DFT results

When trigonal Rb3LiCu2F9 (P-3m1) is calculated with DFT (r2SCAN), the net spin moment is 0.0 μ_B/atom.